{"formula": "MgV2O6", "sg": "C2/m", "case": "-0.8% uniaxial strain along [100]", "xc": "PET-MAD-S 1.6 (machine-learned potential)", "strain energy E_s [meV per atom]": 0.154, "applied uniaxial stress (σ > 0 for tension) [GPa]": -0.499}
{"formula": "orthorhombic As1 Ga2 In2 N3", "sg": "Pmm2, no. 25", "case": "+1% biaxial strain in the (100) plane", "xc": "MACE-MPA-0 (machine-learned potential)", "strain energy E_s [meV per atom]": 1.641, "mean biaxial stress (tension positive) [GPa]": 1.607}
{"formula": "Zn2AsI", "sg": "R3m", "case": "+1% biaxial strain in the (0001) plane", "xc": "WC", "strain energy E_s [meV per atom]": 1.901, "mean biaxial stress (tension positive) [GPa]": 1.131}
{"formula": "tetragonal ordered Ge0.25Si0.75", "sg": "P-4m2, no. 115", "case": "-4.5% biaxial strain in the (001) plane", "xc": "Tersoff (force field)", "strain energy E_s [meV per atom]": 39.91, "mean biaxial stress (tension positive) [GPa]": -6.989}
{"formula": "Cd6S2SeTe3", "sg": "Cm", "case": "-2% biaxial strain in the (001) plane", "xc": "PET-MAD-S 1.6 (machine-learned potential)", "strain energy E_s [meV per atom]": 4.313, "mean biaxial stress (tension positive) [GPa]": -1.166}
{"formula": "ordered MoS0.5Se1.5", "case": "sheet, +2% uniaxial strain in its plane, at right angles to a shortest lattice vector", "xc": "GFN1-xTB (tight binding)", "strain energy E_s [meV per atom]": 2.888, "uniaxial membrane stress (negative in compression) [N/m]": 1.405}
{"formula": "monoclinic ordered Sn0.4Si0.6", "sg": "Cm, no. 8", "case": "+1% biaxial strain in the (001) plane", "xc": "r2SCAN", "strain energy E_s [meV per atom]": 2.095, "mean biaxial stress (tension positive) [GPa]": 1.329}
{"formula": "Sb2SeTe2", "case": "sheet, +1.6% biaxial strain in its plane", "xc": "LDA", "strain energy E_s [meV per atom]": 3.943, "mean in-plane 2D stress (positive = tensile) [N/m]": 1.313}
{"formula": "NaNbN2", "sg": "R-3m", "case": "-1% uniaxial strain along [1-100]", "xc": "PBE", "strain energy E_s [meV per atom]": 1.490, "applied uniaxial stress (σ > 0 for tension) [GPa]": -3.762}
{"formula": "rhombohedral ordered K0.5Li0.5TaO3", "sg": "R3, no. 146", "case": "+3% uniaxial strain along [0001], other dimensions held", "xc": "SevenNet-l3i5 (machine-learned potential)", "remark": "doubtful", "strain energy E_s [meV per atom]": 7.336, "applied uniaxial stress (σ > 0 for tension) [GPa]": 6.105}
{"formula": "monoclinic K1 Sb1 Se2", "sg": "P2/c, no. 13", "case": "-1.5% biaxial strain in the (100) plane", "xc": "PBE", "strain energy E_s [meV per atom]": 1.340, "mean biaxial stress (tension positive) [GPa]": -0.419}
{"formula": "trigonal indium gallium nitride InGa5N6", "sg": "P31m, no. 157", "case": "+2% biaxial strain in the (10-10) plane", "xc": "GFN1-xTB (tight binding)", "strain energy E_s [meV per atom]": 6.217, "mean biaxial stress (tension positive) [GPa]": 3.576}
{"formula": "Ba4OBr6", "sg": "P63mc", "case": "-1.5% uniaxial strain along [0001]", "xc": "PBE", "strain energy E_s [meV per atom]": 0.682, "applied uniaxial stress (σ > 0 for tension) [GPa]": -0.397}
{"formula": "cubic SrIr2 intermetallic", "sg": "Fd-3m, no. 227", "case": "-1.2% uniaxial strain along [111]", "xc": "PBE", "strain energy E_s [meV per atom]": 1.448, "applied uniaxial stress (σ > 0 for tension) [GPa]": -1.968}
{"formula": "tetragonal hafnium zirconium niobium oxide HfZr2NbO8", "sg": "P-4m2, no. 115", "case": "-3% biaxial strain in the (110) plane", "xc": "PBEsol", "strain energy E_s [meV per atom]": 29.02, "mean biaxial stress (tension positive) [GPa]": -15.02}
{"formula": "Ti5CN4", "sg": "C2/m", "case": "-1% biaxial strain in the (001) plane", "xc": "MACE-MPA-0 (machine-learned potential)", "strain energy E_s [meV per atom]": 3.680, "mean biaxial stress (tension positive) [GPa]": -6.244}
{"formula": "MgCo6Ge3Si3", "sg": "P-6m2", "case": "+2.4% biaxial strain in the (0001) plane", "xc": "PET-OMat-S (machine-learned potential)", "strain energy E_s [meV per atom]": 13.36, "mean biaxial stress (tension positive) [GPa]": 6.754}
{"formula": "monoclinic ordered PbS0.9Se0.1", "sg": "C2/m, no. 12", "case": "+3% uniaxial strain along [001]", "xc": "PBEsol", "strain energy E_s [meV per atom]": 4.455, "applied uniaxial stress (σ > 0 for tension) [GPa]": 1.884}
{"formula": "In2GaSb3", "sg": "Imm2", "case": "+1.2% uniaxial strain along [100]", "xc": "AM05", "strain energy E_s [meV per atom]": 0.736, "applied uniaxial stress (σ > 0 for tension) [GPa]": 0.655}
{"formula": "zinc-blende ZnS", "sg": "F-43m", "case": "+0.5% biaxial strain in the (111) plane", "xc": "PET-OMat-S (machine-learned potential)", "strain energy E_s [meV per atom]": 0.484, "mean biaxial stress (tension positive) [GPa]": 0.744}
{"formula": "orthorhombic nickel indium antimonide Ni2InSb", "sg": "Pmn2_1, no. 31", "case": "-4.5% uniaxial strain along [001], other dimensions held", "xc": "CHGNet 0.3.0 (machine-learned potential)", "strain energy E_s [meV per atom]": 11.91, "applied uniaxial stress (σ > 0 for tension) [GPa]": -5.061}
{"formula": "rhombohedral Cd2 I1 P1", "sg": "R3m, no. 160", "case": "-1% biaxial strain in the (0001) plane", "xc": "PET-OMat-S+D3(BJ) (machine-learned potential)", "strain energy E_s [meV per atom]": 1.868, "mean biaxial stress (tension positive) [GPa]": -0.982}
{"formula": "trigonal scandium copper telluride ScCuTe2", "sg": "P3m1, no. 156", "case": "+1% uniaxial strain along [11-20]", "xc": "PET-OMat-S+D3(BJ) (machine-learned potential)", "strain energy E_s [meV per atom]": 0.448, "applied uniaxial stress (σ > 0 for tension) [GPa]": 0.589}
{"formula": "tetragonal ordered In0.75Ga0.25Te", "sg": "I422, no. 97", "case": "+1.5% biaxial strain in the (001) plane", "xc": "PBE", "strain energy E_s [meV per atom]": 1.289, "mean biaxial stress (tension positive) [GPa]": 0.562}